First-principles data

| Compound | Symmetry | System | Functional | Remark | Result |
|---|---|---|---|---|---|
| InSbSe | Pm | ultrathin sheet, 1L | PET-OMAD-S+D3(BJ) (machine-learned potential) | - | energy of formation -0.06 eV per atom |
| BaZrF₆ (110) surface | Cmme | film 15.8 angstroms in thickness | DFT-HSE06 | - | ionization potential 9.85 eV |
| φ-AgIn₂ | I4/mcm | - | DFT (LDA) | - | density of states within about 0.4 eV of the Fermi level 0.397 states/eV per atom |
| Zr₂N₂O (010) surface | C2/m | film 4.3 angstroms in thickness | r2SCAN+D3(BJ)-ATM | - | surface energy 1.31 J/m² |
| Sc4Ga2O | I4/mmm | - | DFT-PBEsol | - | bulk modulus 94 GPa |
| Ru₂NiCuAl₄ | Pmmm | - | DFT-r2SCAN | - | lattice constant a 3.018 Å; lattice constant b 5.657 Å; lattice constant c 6.024 Å; density 6.981 g/cm³; mean distance to the nearest neighbour 2.541 Å; mean distance from Ru to its 14 nearest neighbours 2.720 Å |
| HgTeCl | P-1 | - | rVV10 | - | bulk modulus 24 GPa |
| stannite-type Cu₂ZnGeSe₄ | - | Si atom occupying a Se lattice site, 1 of 16 replaced | DFT-r2SCAN | - | lattice constant a 5.559 Å; lattice constant c 11.23 Å; change in volume per atom -0.376 % |
| Sc₃ZnN | Cmcm | - | DFT-r2SCAN | - | energy of formation -1.02 eV per atom |
| Hf₄AlC₂Te | P-6m2 | neutral vacancy on the Hf sublattice (site 1 of 2), simulation box of 32 atoms | BLYP | - | density of states within about 0.4 eV of the Fermi level 0.329 states/eV per atom |
| CaWO₄ | C2/c | Ta atom occupying a W lattice site, 1 of 4 replaced | DFT-r2SCAN | - | calculated widest gap near the Fermi level 4.287 eV; calculated gap between filled and empty levels 0.000 eV |
| Ba₂UCu₂Se₅ | C2/m | I atom occupying a Se lattice site (site 3 of 3), 1 of 15 replaced | rVV10 | - | net spin moment of the cell 7 μB; largest spin moment on one atom 2.096 μB |
| Rh₂InP (100) surface | Pmmn | film 7.1 angstroms in thickness | DFT-r2SCAN | - | mean distance to the nearest neighbour 2.355 Å; distance between the film's outermost nuclei 5.366 Å; shortest distance between two atoms 2.198 Å |
| BaIrRhSi₂ | I-4m2 | - | SevenNet-l3i5 (machine-learned potential) | - | energy of formation -0.84 eV per atom |
| Ca₂AgZn₃Sn₄ | C222 | - | DFT-r2SCAN | - | lattice constant a 6.379 Å; lattice constant b 6.397 Å; lattice constant c 11.55 Å |
| Ir₃Rh₂Cu₂ | Imm2 | - | DFT-PBEsol | - | density of states within about 0.4 eV of the Fermi level 1.073 states/eV per atom |
| SrLa₂Mg₃Pd₆Hg₃ | F222 | - | SevenNet-0 (machine-learned potential) | - | energy of formation -0.63 eV per atom |
| Pt7Ag5 | C2/m | neutral Pt vacancy (next to 6 Ag and 6 Pt), 36-atom cell, Ag-rich | PET-MAD-S 1.6 (machine-learned potential) | - | defect formation energy 1.64 eV |
| Zr₆N₆TeS₂ | P-31m | - | PET-OMAD-S (machine-learned potential) | - | shear modulus (Hill average) 79.03 GPa; Young's modulus (Hill average) 202.8 GPa; highest zone-centre vibration of the computed cell 656.0 cm⁻¹; energy of mixing from Zr2N2Te and Zr2N2S in the P-3m1 structure 42.26 meV/atom; Poisson's ratio (Hill average) 0.283; longitudinal speed of sound in a polycrystal 6.558 km/s |
| ordered Cu₂Si₀.₅Ge₀.₅Se₃ | Cm | - | DFT-HSE06 | - | energy of formation -0.39 eV per atom |
| ordered Mg₀.₅Cd₀.₅Se₀.₅Te₀.₅ (11-20) surface | R3m | film 11.0 angstroms in thickness | DFT (LDA) | - | calculated band gap 1.57 eV |
| YCu₂Si₂ (100) surface | I4/mmm | film 3.9 angstroms in thickness | DFT-HSE06 | - | calculated band gap 0.00 eV |
| ordered Sn₀.₇₅Ge₀.₂₅Te | Amm2 | - | HISS | - | density of states within about 0.4 eV of the Fermi level 0.168 states/eV per atom |
| Sc₄GeN₃ | P6₃/mmc | - | r2SCAN+SOC | - | density of states within about 0.4 eV of the Fermi level 0.181 states/eV per atom |
| In₅GaP₄Sb₂ | Cm | neutral vacancy on the In sublattice (site 1 of 5), vs. pure elements, 36 atoms/cell | DFT-r2SCAN | - | defect formation energy 2.18 eV |
| Y₃ScO₆ | R-3 | S atom occupying an O lattice site (site 2 of 2), 1 of 24 replaced | GW (G₀W₀@r2SCAN) | - | calculated widest gap near the Fermi level 5.845 eV; calculated gap between filled and empty levels 5.845 eV |
| CmPd₃ | - | (111) slab, approx. 7 Å thick, with Zr on the outermost Cm sites | DFT (LDA) | - | work function 5.10 eV |
| Hf₂WTiC₄ | R3m | - | PET-OMat-S (machine-learned potential) | without LO-TO splitting | top optical phonon 716 cm⁻¹ |
| ordered ZnSe₀.₂Te₀.₈ | I-4m2 | - | DFT-PBEsol | - | hole mass (harmonic mean over directions) 0.193 m_e; shear modulus (Hill average) 24.80 GPa; Young's modulus (Hill average) 64.32 GPa; elastic constant C11 92.18 GPa; elastic constant C12 24.86 GPa |
| CaCO₃-IIIb (001) surface | - | film 12.4 angstroms in thickness | HISS | - | calculated band gap 7.00 eV |
| La₂Cu₄GeSbP₂ | I2₁2₁2₁ | - | vdW-DF3-opt2 | doubtful: it includes the strain energy of another functional's geometry | energy of mixing from La2Cu4GeSb3 and La2Cu4GeP3 in the P-4m2 structure 1.354 meV/atom |
| ZnCN₂ | R-3m | - | DFT-PBEsol | doubtful | hole mass (harmonic mean over directions) 0.836 m_e |